ClCsO$_3$U [P2$_1$/m] was studied in r2SCAN+rVV10, where its density equals 5.64 g/cc, its decomposition energy ΔE$_d$ (compound minus competing phases) equals -17 meV/atom and its cohesive energy per atom equals 5.73 eV/atom. Within r2SCAN, C$_5$MoTi$_4$ [R$\bar{3}$m] is found to have a density of 5.68 g/cc, a decomposition energy ΔE$_d$ (compound minus competing phases) of 39 meV/atom, a cohesive energy per atom of 7.04 eV/atom and a density of states at the Fermi level of 0.21 per eV per atom. Within r2SCAN, CaNa$_2$O$_4$Zr [P1] is found to have a density of 3.92 g/cc, a decomposition energy ΔE$_d$ (compound minus competing phases) of 61 meV/atom and a cohesive energy per atom of 5.51 eV/atom. Within r2SCAN, K2TeS2 [Imm2] is found to have a density of 3.02 g/cc, a decomposition energy ΔE$_d$ (compound minus competing phases) of 31 meV/atom and a cohesive energy per atom of 2.92 eV/atom. La2O2(CO3) [Cmcm] was studied in r2SCAN+D4, where its density equals 5.37 g/cc and its decomposition energy ΔE$_d$ (compound minus competing phases) equals 22 meV/atom. BaZnH4 [F-43m] was studied in r2SCAN, where its density equals 3.90 g/cc, its decomposition energy ΔE$_d$ (compound minus competing phases) equals 82 meV/atom and its cohesive energy per atom equals 2.51 eV/atom. Within r2SCAN, Ca2RhH6 [P4mm] is found to have a density of 3.33 g/cc, a decomposition energy ΔE$_d$ (compound minus competing phases) of 63 meV/atom and a cohesive energy per atom of 3.21 eV/atom. Within r2SCAN, IK$_3$N$_2$O$_4$ [C2/m] is found to have a density of 2.37 g/cc, a decomposition energy ΔE$_d$ (compound minus competing phases) of 22 meV/atom and a cohesive energy per atom of 3.57 eV/atom. Within r2SCAN, FO$_2$RbTe [Cm] is found to have a density of 4.44 g/cc, a decomposition energy ΔE$_d$ (compound minus competing phases) of 93 meV/atom and a cohesive energy per atom of 3.64 eV/atom. N$_2$O$_3$Ti$_3$ [Cmcm] was studied in PBEsol, where its density equals 4.04 g/cc. AgS$_6$Ta$_3$ [P$\bar{6}$2m] was studied in r2SCAN+rVV10, where its density equals 6.92 g/cc, its decomposition energy ΔE$_d$ (compound minus competing phases) equals 34 meV/atom, its cohesive energy per atom equals 5.69 eV/atom and its density of states at the Fermi level equals 0.47 per eV per atom. Within r2SCAN, Ca2GaGe3 [P63/mmc] is found to have a density of 4.48 g/cc, a decomposition energy ΔE$_d$ (compound minus competing phases) of 77 meV/atom, a cohesive energy per atom of 3.62 eV/atom and a density of states at the Fermi level of 0.29 per eV per atom.